First-principles data

## Ta3Mo4 (I4/mmm)
PET-OMat-S (machine-learned potential) results
formation energy: -0.18 eV/atom

## PbSnSTe (I-4m2, no. 119)
r²SCAN+rVV10 results
formation energy: -0.44 eV/atom